monoclinic MgCl2·H2O in P21, #4 / rev-vdW-DF2 / density: 2.07 g cm⁻³ / decomposition energy ΔE_d (compound minus competing phases): 13 meV atom⁻¹
monoclinic Ho2Al7 in C2/m, #12 / DFT-PBE / modulus of rigidity: 50.5 GPa / Young's modulus: 124 GPa
cubic NaMn2AcO6 in Fm-3m, #225 / DFT (r2SCAN) / average volume per atom: 10.9 Å³ per atom
cubic K2TcBr6 in Fm-3m, #225 / r²SCAN+rVV10 / density: 4.00 g cm⁻³ / decomposition energy ΔE_d (compound minus competing phases): 6 meV atom⁻¹ / atomisation energy per atom: 3.20 eV per atom